A manganese–lithium defect pair (Mn(Ga)–Li(i)) in wurtzite gallium(III) nitride (charge +1, spin 2, about C1 symmetry, nucleus: Mn with 4 N at 1.91 to 2.13 Å and 1 Li at 2.35 Å, part of the defect and with the most spin) was studied in DD-PBE0 on HSE06 geometries (remark: transition-metal guests' couplings missed their lab check; the orbital term is left out, and may be large), where its isotropic ⁵⁵Mn hyperfine coupling a equals -80.3 MHz and its axial ⁵⁵Mn hyperfine coupling b (A∥ = a + 2b) equals 19.9 MHz.
Manganese substituting for titanium (Mn(Ti)) in anatase (titania) (charge -1, spin 2, about D2d symmetry, nucleus: Mn with 6 O at 1.90 to 2.02 Å, part of the defect and with the most spin) was studied in HSE06 (remark: transition-metal guests' couplings missed their lab check; the orbital term is left out, and may be large), where its isotropic ⁵⁵Mn hyperfine coupling a equals -153 MHz and its axial ⁵⁵Mn hyperfine coupling b (A∥ = a + 2b) equals -33.5 MHz.
Manganese substituting for silicon (Mn(Si)) in sinoite (disilicon dinitride oxide) (charge -1, spin 2, about C1 symmetry, nucleus: Mn with 1 O at 1.81 Å and 3 N at 1.87 to 1.96 Å, part of the defect and with the most spin) was studied in PBEsol on HSE06 geometries (remark: transition-metal guests' couplings missed their lab check; the orbital term is left out, and may be large), where its isotropic ⁵⁵Mn hyperfine coupling a equals -90.9 MHz and its axial ⁵⁵Mn hyperfine coupling b (A∥ = a + 2b) equals -21.4 MHz.
The manganese interstitial (Mn(i)) in zincblende Si0.5Ge0.5 (an ordered alloy, charge +1, spin 2, about C3v symmetry, nucleus: Mn with 4 Si at 2.40 to 2.52 Å and 6 Ge at 2.81 to 2.83 Å, part of the defect and with the most spin) was studied in PBEsol on HSE06 geometries (remark: transition-metal guests' couplings missed their lab check; the orbital term is left out, and may be large), where its isotropic ⁵⁵Mn hyperfine coupling a equals -80.5 MHz and its axial ⁵⁵Mn hyperfine coupling b (A∥ = a + 2b) equals -12.8 MHz.
Within PBEsol on HSE06 geometries, manganese substituting for zirconium (Mn(Zr)) in monoclinic zirconium oxide (charge 0, spin 3/2, about C1 symmetry, nucleus: Mn with 6 O at 1.84 to 2.16 Å, part of the defect and with the most spin) (remark: transition-metal guests' couplings missed their lab check; the orbital term is left out, and may be large) is found to have an isotropic ⁵⁵Mn hyperfine coupling a of -118 MHz and an axial ⁵⁵Mn hyperfine coupling b (A∥ = a + 2b) of 5.75 MHz.
Mn on Sn's site in rutile SnO2 (space group P42/mnm) (charge 0, spin 3/2, about D2h symmetry, nucleus: Mn with 6 O at 1.94 to 1.96 Å, part of the defect and with the most spin) was studied in HSE06 (remark: transition-metal guests' couplings missed their lab check; the orbital term is left out, and may be large), where its isotropic ⁵⁵Mn hyperfine coupling a equals -127 MHz and its axial ⁵⁵Mn hyperfine coupling b (A∥ = a + 2b) equals 5.03 MHz.